{"compound": "gaseous HfMe3⁺", "system": "cation of: trimethylhafnium", "method": "ωB97M-V//ωB97X-D3(BJ)", "multiplicity of the most stable spin state": 1}
{"compound": "gaseous Ru(Me-amd)2", "system": "Me-amd: N,N'-dimethylacetamidinato", "method": "ωB97M-V//PBE0-D3(BJ)", "multiplicity (2S + 1) of the ground state": 3}